Simulation summary

monoclinic HfO2 [P21/c], interstitial Ru, charge +2, spin 1, about Ci symmetry, nucleus: Hf with 7 O at 2.05 to 2.24 Å and 1 Ru at 2.56 Å, 2.56 Å from the atom with the most spin, mean of 2 alike | HSE06 (remark: hardly checked against measurements for such a metal; the ground state is unsure; the isotropic part lacks core polarization) | ¹⁷⁷Hf isotropic hyperfine parameter a_iso: -2.95 MHz | axial hyperfine constant b of hafnium-177 with A∥ = a + 2b: 0.22 MHz